DFT results

When a sheet of GaTe (+4% uniaxial strain in its plane, at right angles to a shortest lattice vector, other dimensions held) is calculated with PBEsol+D3, the ionization potential (IP) is 5.23 eV.

We ran PBE on an isolated sheet of S₄SnZr and found that its ionization potential (IP) is 6.53 eV.